Calculated properties

According to DFT (r2SCAN), Li2SrCaN2 (space group P21/m) has a formation energy of -0.69 eV/atom.
According to DFT (r2SCAN), CdGa5Te6 (space group Cm) has a formation energy of -0.39 eV/atom.
According to DFT (r2SCAN), PdNiO4 (space group P2/c, No. 13) has a magnetic moment of 0.00 μB/atom.
At the r²SCAN+rVV10 level, InTeI (space group P21/c) shows a magnetic moment of 0.00 μB/atom.
At the DFT (r2SCAN) level, Pt2YB (space group P6_222, No. 180) shows a volume of 16.3 Å³/atom.
At the band alignment (HSE06, as a correction to r²SCAN+rVV10) level, InScF6(001) surface (space group P2/c, No. 13) (against: InP) shows a barrier for electrons from InP by HSE06 at the most stable face of 1.31 eV, a barrier for holes from InP by HSE06 at the most stable face of 5.17 eV and a limiting barrier from InP by HSE06 of 1.31 eV.
At the VASP (PBE, rigid bands) level, H|Ge5Si1|Cl at −1% strain with 5×10¹² holes per cm² shows a Stark shift of the gap of 18 meV, a gate voltage of 0.130 V and a capacitance-equivalent thickness of 1.93 nm.
At the DFT (PBE) level, B2 BeCo shows a largest atomic moment of 0.40 μB, a magnetisation of 0.25 T, a size of the spin polarisation at Fermi level of 59 % and a lead of parallel spins over the best other order of 8.6 meV per magnetic atom.